DFT results

## LiAlF4 (Cccm), gap: HSE06, wavelength: 589, thickness: 500
r2SCAN with independent particles and HSE06's gap, where absorption reaches 1 per μm results
absorption onset (α = 1 μm⁻¹): 10.46 eV

## ordered Rb₀.₇₅K₀.₂₅Te (P6̄m2)
an independent-particle absorption spectrum (r2SCAN, shifted to HSE06's gap) results
absorption onset (α = 1 μm⁻¹): 3.04 eV
ε∞ (IPA): 4.29
spread in the absorption edge across light polarizations: 0.73 eV
theoretical optical absorption edge minus bandgap: 1.94 eV

## GeAsS (C2/m)
an independent-particle absorption spectrum (r2SCAN+D4, shifted to HSE06's gap) results
absorption onset (α = 1 μm⁻¹): 1.08 eV
ε∞ (IPA): 8.80
static birefringence Δn (IPA): 0.450
static refractive index in the independent-particle approximation: 2.97
theoretical optical absorption edge minus bandgap: 0.14 eV

## CsInBr₃ (Fm3̄m)
r2SCAN+rVV10 with independent particles and HSE06's gap, where absorption reaches 1 per μm results
remark: by direct transitions alone, 0.75 eV above the indirect gap
absorption onset (α = 1 μm⁻¹): 1.82 eV

## ordered KI₀.₅Cl₁.₅ (R3̄m), gap: HSE06, wavelength: 589, thickness: 500
PBE with independent particles and HSE06's gap, where absorption reaches 1 per μm results
absorption onset (α = 1 μm⁻¹): 4.57 eV

## Ca₂CuPBr₂ (P6₃/mmc)
r2SCAN+rVV10 with independent particles and HSE06's gap, where absorption reaches 1 per μm results
remark: by direct transitions alone, 0.72 eV above the indirect gap
absorption onset (α = 1 μm⁻¹): 2.53 eV

## Rb2TeI2Cl4 (I4/mmm)
r2SCAN+rVV10 with independent particles and HSE06's gap, where absorption reaches 1 per μm results
remark: by direct transitions alone, 0.55 eV above the indirect gap
absorption onset (α = 1 μm⁻¹): 2.66 eV

## Ba₃(BO₃)P (P6₃/mmc)
r2SCAN with independent particles and G0W0's gap, where absorption reaches 1 per μm results
remark: by direct transitions alone, 0.27 eV above the indirect gap
absorption onset (α = 1 μm⁻¹): 3.16 eV